Simulation summary

formula & space group & method & result \\
\hline
Cs3RuCl6 & C2/m & r2SCAN+rVV10 & average Bader charge of Cs 0.87 e; average Bader charge of Ru 1.24 e; average Bader charge of Cl -0.64 e \\
C$_{6}$H$_{10}$Ag$_{2}$I$_{2}$N$_{2}$S$_{2}$ & P-1 & r2SCAN+rVV10 & C$_{45}$ 0.6 GPa; C$_{46}$ 0.1 GPa; C$_{56}$ 2.3 GPa \\
CaSnS$_{2}$O$_{8}$ & P-3m1 & r2SCAN & principal EFG component V$_{zz}$ at the S site -1.79 ×10²¹ V/m²; electric field gradient asymmetry η at the sulfur nucleus 0.00; abs(C$_{Q}$) for S 3.01 MHz; highest S NQR frequency 1.50 MHz \\
Co$_{5}$Fe & P4/mmm & r2SCAN & principal EFG component V$_{zz}$ at the Fe site 2.07 ×10²¹ V/m²; electric field gradient asymmetry η at the iron nucleus 0.00 \\
ScBiBa$_{2}$S$_{5}$ & Cmc2$_{1}$ & r2SCAN+rVV10 & pressure coefficient of the band gap dE_g/dP -107 meV/GPa; computed band gap volume deformation potential 4.59 eV; computed direct band gap deformation potential ∂E$_{g}$,dir/∂ln V 4.48 eV; bulk modulus under hydrostatic loading 42.7 GPa \\
Rb2Ba2US6 & C2/m & r2SCAN+rVV10 shifted to the HSE06 gap & refractive index at 589 nm for light polarized nearly perpendicular to the ab plane 2.15; refractive index at 589 nm for light polarized at 7° to a 2.28; index of refraction for b-polarized light (589 nm) 2.31 \\
Sr$_{5}$BaO$_{6}$ & C2/m & r2SCAN & B/G 1.65; P-wave velocity V$_{P}$ 5.57 km s⁻¹; transverse wave speed c$_{T}$ 3.23 km s⁻¹; average acoustic velocity 3.58 km s⁻¹; Debye temperature 408 K; lower limit of lattice thermal conductivity 0.98 W m⁻¹ K⁻¹ \\
Co$_{3}$O$_{5}$B & Pbam & r2SCAN+U & hull distance 27 meV atom⁻¹; D$_{calc}$ 5.36 g/cm³ \\